Computed values

PBEsol gives TiMoN (I4$_{1}$md) (lattice fixed to that of TiMoC) a mean distance to the nearest neighbour of 2.033 Å and a mean distance from the N site to its 6 nearest neighbours of 2.086 Å. PBEsol gives B2 MgLa (Pm-3m) (+2% uniaxial strain along [001], other dimensions held) a mean distance to the nearest neighbour of 3.408 Å, a shortest distance from La to its first shell of neighbours of 3.408 Å and a longest distance from La to its first shell of neighbours of 3.408 Å. PBEsol gives ordered Mg$_{0.5}$Zn$_{0.5}$Te (P$\bar{4}$m2) (+1% (001) biaxial strain, out-of-plane dimension fixed) a mean distance to the nearest neighbour of 2.698 Å, a shortest distance from Te to its first shell of neighbours of 2.668 Å and a longest distance from Te to its first shell of neighbours of 2.789 Å. PBEsol gives Mg$_{2}$ZnO$_{3}$ (I4/mmm) (+2.25% (001) biaxial strain, out-of-plane dimension fixed) a mean distance to the nearest neighbour of 2.108 Å, a shortest distance from O to its first shell of neighbours of 2.094 Å and a longest distance from O to its first shell of neighbours of 2.167 Å.